DFT results

MACE-MPA-0 (machine-learned potential) predicts that monoclinic ordered In₀.₅Ga₀.₅AlO₃ [#8] (-0.75% biaxial strain parallel to (010)) has an atomic volume of 11 Å3/atom.

rev-vdW-DF2 predicts that trigonal Ge₂Sc₂O₅ [#164] has a calculated bandgap of 1.0 eV.

r2SCAN+rVV10 predicts that a sheet of WMoS2Se2 (+3.2% biaxial strain in its plane) has a calculated bandgap of 1.1 eV.

LAK predicts that rhombohedral AuInTeSe [#160] (cell parameters taken from AuBiTeSe) has a calculated bandgap of 0.0 eV.

GGA-PBEsol gives monoclinic HfVSe₄ [#7] a lattice parameter along the a axis of 6.263 angstrom, a b of 6.252 angstrom, a c-axis lattice parameter of 6.606 angstrom, a ρ_calc of 7.030 g/cm3, an average nearest-neighbor distance of 2.446 angstrom and a ∠(a, c) of the conventional cell of 95.17 °.

LDA predicts that monoclinic SnPtS₄ [#12] (-1% biaxial strain parallel to (100)) has a calculated bandgap of 0.5 eV.

GGA-PBEsol gives MgCdZn4O6 [P3m1] (+1.5% uniaxial strain along [1-100]) (remark: doubtful: the gap is so narrow that the bands may be inverted) a CBM effective mass of 0.14 mₑ.

HSE gives Cu2InGaSe4 [I-4] a calculated minimum direct energy gap of 1.064 eV.